Crystal; Space group; Method; Result
low-temperature argyrodite Li6AsS5I; -; r²SCAN; "minimum As–S interatomic distance 2.17 Å; minimum Li–S interatomic distance 2.37 Å; minimum Li–I interatomic distance 2.96 Å"
Li2O2; C2/m; r²SCAN; "shortest O–O distance 1.51 Å; minimum Li–O interatomic distance 1.95 Å"
BaSeF; C2/m; r²SCAN+rVV10; "shortest Se–Se distance 2.37 Å; minimum Ba–F interatomic distance 2.66 Å"
CoGe(BO3)2; R-3; r²SCAN+U; "minimum B–O interatomic distance 1.38 Å; minimum Ge–O interatomic distance 1.90 Å; minimum Co–O interatomic distance 2.13 Å"
BaScS2F; P4/mmm; r²SCAN; "minimum Sc–F interatomic distance 2.08 Å; minimum Sc–S interatomic distance 2.55 Å; minimum Ba–S interatomic distance 3.29 Å"
Gd3SbO7; Cmcm; r²SCAN; "minimum Sb–O interatomic distance 1.97 Å; minimum Gd–O interatomic distance 2.23 Å"
Ba3ZnO4; R-3c; r²SCAN; "minimum Zn–O interatomic distance 1.88 Å; minimum Ba–O interatomic distance 2.76 Å"
perovskite NaMnF3; -; r²SCAN+U; "minimum Mn–F interatomic distance 2.11 Å; minimum Na–F interatomic distance 2.27 Å"